First-principles data

PET-OMat-S+D3(BJ) (machine-learned potential) gives a neutral Li vacancy (14-fold site) in LiH2N in C2 (32-atom cell, from the pure elements) a formation energy of 3.22 eV.